Calculated properties

- elemental silicon, N_Si–Se_Si, most stable configuration of each charge state: DFT-HSE06 relaxation volume of the defect with charge 0 -18.2 Å^3, biaxial strain coefficient of the formation energy, (001) plane, tensile strain positive, charge state q = 0 140 meV/%, strain derivative of the defect formation energy for uniaxial stress along [110] (tensile strain positive), charge state 0, minimum over defect orientations -1 meV/%, maximum ∂E_form/∂ε over orientations, uniaxial tension along [110] with lateral relaxation, charge state 0 132 meV/%
- α-aluminum(III) oxide (space group R-3c, rhombohedral), Ca_Al–Hf_Al, most stable configuration of each charge state: DFT-HSE06 (remark: not checked against measurements) defect relaxation volume in charge state +1 at EF = E_VBM 22.9 Å^3, relaxation volume of the defect with charge +1, electron chemical potential at the CBM 31.1 Å^3
- c-boron nitride, point defect Be_i, most stable configuration on the diffusion path: DFT-r2SCAN (remark: not checked against measurements) defect relaxation volume in charge state +2 at EF = E_VBM 6.8 Å^3, relaxation volume of the defect with charge +2, electron chemical potential at the CBM 7.8 Å^3
- β-gallium sesquioxide (space group C2/m, monoclinic), Fe_Ga–Li_Ga, most stable configuration of each charge state: DFT-HSE06 (remark: not checked against measurements) defect relaxation volume in charge state -2 at EF = E_VBM 5.5 Å^3, relaxation volume of the defect with charge -2, electron chemical potential at the CBM -9.3 Å^3
- 4H-carborundum, Al_Si–Be_Si, most stable configuration of each charge state: DFT-r2SCAN (remark: the pair may not be bound; not checked against measurements) defect relaxation volume in charge state -2 at EF = E_VBM 3.5 Å^3, relaxation volume of the defect with charge -2, electron chemical potential at the CBM 2.7 Å^3, rate of change of the formation energy with equibiaxial tensile strain in (001), charge -2, Fermi level at the top of the valence band -32 meV/%, minimum ∂E_form/∂ε over orientations, uniaxial tension along [100] with lateral relaxation, charge state -2, Fermi level at Ev -28 meV/%, max ∂E_form/∂ε for [100] uniaxial stress, tension positive, maximum taken over orientations, charge state q = -2, εF = VBM -6 meV/%
- HfB2 (space group P6/mmm), interstitial Cl, most stable site, Cl next to 2 B: DFT-r2SCAN (remark: rough, from a coarse k-mesh) relaxation volume 23.9 Å^3
- wurtzite AlN (space group P63mc), Be on Al's site next to Li on Al's site, in its lowest form at each charge: DFT-HSE06 (remark: the spin is unsure; not checked against measurements) relaxation volume of the defect with charge 0 0.2 Å^3, biaxial strain coefficient of the formation energy, (001) plane, tensile strain positive, charge state q = 0 -12 meV/%, strain derivative of the defect formation energy for uniaxial stress along [100] (tensile strain positive), charge state 0, minimum over defect orientations -12 meV/%, maximum ∂E_form/∂ε over orientations, uniaxial tension along [100] with lateral relaxation, charge state 0 3 meV/%
- gallium monophosphide, point defect As_Ga, most stable configuration of each charge state: DFT-r2SCAN (remark: not checked against measurements) relaxation volume of the defect with charge 0 9.2 Å^3, biaxial strain coefficient of the formation energy, (001) plane, tensile strain positive, charge state q = 0 -58 meV/%, strain derivative of the defect formation energy under uniaxial tension along [110], charge state 0 -29 meV/%
- baddeleyite-type hafnium(IV) oxide, La_Hf–W_Hf, most stable configuration of each charge state: DD-r2SCAN (remark: not checked against measurements) defect relaxation volume in charge state -1 at EF = E_VBM 13.2 Å^3, relaxation volume of the defect with charge -1, electron chemical potential at the CBM 12.0 Å^3
- alpha-quartz GeO2 (space group P3121), Al on Ge's site next to N on O's site, in its lowest form at each charge: DFT-r2SCAN (remark: not checked against measurements) relaxation volume of the defect with charge 0 8.2 Å^3
- aluminium arsenide, C_As–Te_As, most stable configuration of each charge state: DFT-HSE06 (remark: not checked against measurements) relaxation volume of the defect with charge 0 -19.0 Å^3, min. slope of formation energy vs. (001) biaxial tensile strain across orientational variants of the defect, charge 0 85 meV/%, biaxial strain coefficient of the defect formation energy ((001) plane, tensile positive), highest value over all orientations, charge state 0 98 meV/%, strain derivative of the defect formation energy for uniaxial stress along [110] (tensile strain positive), charge state 0, minimum over defect orientations 34 meV/%, maximum ∂E_form/∂ε over orientations, uniaxial tension along [110] with lateral relaxation, charge state 0 49 meV/%
- cubic diamond (carbon), Al_C–C_i, most stable configuration of each charge state: DFT-HSE06 (remark: the spin is unsure) defect relaxation volume in charge state -1 at EF = E_VBM 20.4 Å^3, relaxation volume of the defect with charge -1, electron chemical potential at the CBM 19.5 Å^3, lowest (most negative or least positive) strain derivative of the formation energy among defect orientations, (001) biaxial tension, charge state -1, Fermi level at the valence band maximum -1246 meV/%, max. slope of formation energy vs. (001) biaxial tensile strain across orientational variants of the defect, q = -1, EF = VBM -669 meV/%, minimum ∂E_form/∂ε over orientations, uniaxial tension along [110] with lateral relaxation, charge state -1, Fermi level at Ev -687 meV/%, max ∂E_form/∂ε for [110] uniaxial stress, tension positive, maximum taken over orientations, charge state q = -1, εF = VBM -309 meV/%
- gallium monoarsenide, O_As–Sn_Ga, most stable configuration of each charge state: DD-r2SCAN (remark: the pair may not be bound) defect relaxation volume in charge state +2 at EF = E_VBM 0.4 Å^3, relaxation volume of the defect with charge +2, electron chemical potential at the CBM 36.7 Å^3, lowest (most negative or least positive) strain derivative of the formation energy among defect orientations, (001) biaxial tension, charge state +2, Fermi level at the valence band maximum -5 meV/%, max. slope of formation energy vs. (001) biaxial tensile strain across orientational variants of the defect, q = +2, EF = VBM 3 meV/%, minimum ∂E_form/∂ε over orientations, uniaxial tension along [110] with lateral relaxation, charge state +2, Fermi level at Ev -37 meV/%, max ∂E_form/∂ε for [110] uniaxial stress, tension positive, maximum taken over orientations, charge state q = +2, εF = VBM 38 meV/%
- zinc monoselenide, N_Se–V_Se, most stable configuration of each charge state: DFT-r2SCAN (remark: not checked against measurements) defect relaxation volume in charge state -1 at EF = E_VBM -53.6 Å^3, relaxation volume of the defect with charge -1, electron chemical potential at the CBM -64.1 Å^3, lowest (most negative or least positive) strain derivative of the formation energy among defect orientations, (001) biaxial tension, charge state -1, Fermi level at the valence band maximum 151 meV/%, max. slope of formation energy vs. (001) biaxial tensile strain across orientational variants of the defect, q = -1, EF = VBM 195 meV/%, minimum ∂E_form/∂ε over orientations, uniaxial tension along [110] with lateral relaxation, charge state -1, Fermi level at Ev 38 meV/%, max ∂E_form/∂ε for [110] uniaxial stress, tension positive, maximum taken over orientations, charge state q = -1, εF = VBM 126 meV/%
- NbC (space group Fm-3m), B migration by the interstitial mechanism, at the highest saddle for diffusion in three dimensions, B next to 2 C: DFT-r2SCAN (remark: rough, from a coarse k-mesh) relaxation volume 10.9 Å^3
- zinc monoxide, Al_Zn–N_O, most stable configuration of each charge state: DFT-HSE06 (remark: not checked against measurements) relaxation volume of the defect with charge 0 -3.5 Å^3, biaxial strain coefficient of the formation energy, (001) plane, tensile strain positive, charge state q = 0 35 meV/%, strain derivative of the defect formation energy for uniaxial stress along [100] (tensile strain positive), charge state 0, minimum over defect orientations 9 meV/%, maximum ∂E_form/∂ε over orientations, uniaxial tension along [100] with lateral relaxation, charge state 0 11 meV/%
- gallium mononitride, S_N–H_i, most stable configuration of each charge state: DFT-r2SCAN (remark: not checked against measurements) relaxation volume of the defect with charge 0 16.3 Å^3, biaxial strain coefficient of the formation energy, (001) plane, tensile strain positive, charge state q = 0 -279 meV/%, strain derivative of the defect formation energy for uniaxial stress along [100] (tensile strain positive), charge state 0, minimum over defect orientations -96 meV/%, maximum ∂E_form/∂ε over orientations, uniaxial tension along [100] with lateral relaxation, charge state 0 -91 meV/%
- rhombohedral perovskite lanthanum aluminium oxide, Ca_La–Hf_Al, most stable configuration of each charge state: HSEsol (remark: rough, as the host's stress is far from linear; depends on the cell's size; not checked against measurements) relaxation volume of the defect with charge 0 12.7 Å^3, biaxial strain coefficient of the formation energy, (001) plane, tensile strain positive, charge state q = 0 -51 meV/%, strain derivative of the defect formation energy for uniaxial stress along [100] (tensile strain positive), charge state 0, minimum over defect orientations -34 meV/%, maximum ∂E_form/∂ε over orientations, uniaxial tension along [100] with lateral relaxation, charge state 0 23 meV/%
- diamond-cubic Ge (space group Fd-3m), Si on Ge's site next to interstitial O, in its lowest form at each charge: DFT-HSE06 relaxation volume of the defect with charge 0 11.2 Å^3, min. slope of formation energy vs. (001) biaxial tensile strain across orientational variants of the defect, charge 0 -69 meV/%, biaxial strain coefficient of the defect formation energy ((001) plane, tensile positive), highest value over all orientations, charge state 0 -64 meV/%, strain derivative of the defect formation energy for uniaxial stress along [110] (tensile strain positive), charge state 0, minimum over defect orientations -79 meV/%, maximum ∂E_form/∂ε over orientations, uniaxial tension along [110] with lateral relaxation, charge state 0 11 meV/%
- sinoite (disilicon dinitride oxide), point defect Ar_i, most stable configuration on the diffusion path: DFT-HSE06 (remark: not checked against measurements) relaxation volume of the defect with charge 0 13.5 Å^3
- wurtzite BeO (space group P63mc), interstitial Zn, in the lowest form on its migration path: DFT-r2SCAN (remark: a rival form or path lies close; not checked against measurements) relaxation volume of the defect with charge 0 21.1 Å^3
- tantalum disilicide (space group P6222, hexagonal), C diffusing interstitially, at the highest-energy transition state for diffusion along [001], C coordinated by 1 Si and 1 Ta: DFT-r2SCAN (remark: rough, from a coarse k-mesh) relaxation volume 9.7 Å^3
- trinickel silicide (space group Pm-3m, cubic), point defect Cl_i, most stable position, Cl coordination: 6 Ni: DFT-r2SCAN (remark: rough, from a coarse k-mesh) relaxation volume 26.7 Å^3
- titanium trialuminide (space group I4/mmm, tetragonal), N_i–V_Al, vacancy on the 4d Al site of the D0₂₂ structure: DFT-r2SCAN point-defect relaxation volume from a 256-site supercell calculation 1.8 Å^3, nearest defect atom–Al distance 1.94 Å, N–vacancy-centre distance 2.32 Å, Bader charge on the N point-defect atom -2.38 e